DFT results

Within EAM (force field), tetragonal Co<sub>3</sub>Fe<sub>2</sub>Pt<sub>3</sub> (space group P4mm) ([100] axis strained uniaxially by -1%) is found to have an energy relative to the unstrained cell of 0.392 meV/atom and a uniaxial stress, positive in tension of -1.004 GPa.